Simulation summary

## intermetallic LiMg<sub>2</sub>Sn (010) in Cm, 8.3 Å thick film
DFT (LDA) results
calculated band gap: 0.00 eV

## yttrium orthoniobate (YNbO<sub>4</sub>) in P2<sub>1</sub>, neutral Cu<sub>i</sub>, 24 atoms per supercell, pure elements as reference
DFT-PBEsol results
remark: doubtful: it includes the strain energy of another functional's geometry
energy of formation: 2.89 eV